Computed values

- PbO, atomically thin sheet, +1.2% in-plane uniaxial strain perpendicular to the shortest lattice vector: r2SCAN meta-GGA electron affinity 1.81 eV
- MgZn2O3 (P-3m1), at 9 GPa: PBE+D4 volume 9.3 Å³ per atom
- Sr2Zr2OSe5 (Amm2, orthorhombic): r2SCAN meta-GGA calculated smallest direct gap 0.661 eV
- PbBr2 (Pnma, orthorhombic), [100] axis strained uniaxially by -2%: HSE06@PBE calculated smallest direct gap 3.339 eV